DFT results

Al$_5$Rh$_2$Y (Immm) | DFT (r2SCAN) | states at the Fermi level 0.45 per eV per atom
Ru$_3$MoTi$_4$ (P4/mmm) | DFT (r2SCAN) | states at the Fermi level 0.57 per eV per atom
Zn$_2$TiZr$_3$ (Cmmm) | DFT (r2SCAN) | states at the Fermi level 0.81 per eV per atom
Pd$_2$IrCr (P4/mmm) | DFT (r2SCAN) | states at the Fermi level 1.08 per eV per atom
Al$_3$La$_4$Si (Pmm2) | DFT (r2SCAN) | states at the Fermi level 0.70 per eV per atom
V2Co9Ni (P4/mmm) | DFT (r2SCAN) | states at the Fermi level 0.92 per eV per atom
Ga$_6$Ni$_6$Ca (Immm) | DFT (r2SCAN) | states at the Fermi level 0.51 per eV per atom
Zn$_5$PtMg$_6$ (P2/m) | DFT (r2SCAN) | states at the Fermi level 0.27 per eV per atom
Ga$_5$Ag$_7$Ca (Imm2) | DFT (r2SCAN) | states at the Fermi level 0.30 per eV per atom
La$_4$C$_5$ (Pbam) | DFT (r2SCAN) | states at the Fermi level 0.46 per eV per atom
CsAgCl3 (I4/mmm) | r²SCAN+rVV10 | states at the Fermi level 0.18 per eV per atom
Zn$_2$Au$_3$Sr$_2$ (Cmcm) | DFT (r2SCAN) | states at the Fermi level 0.39 per eV per atom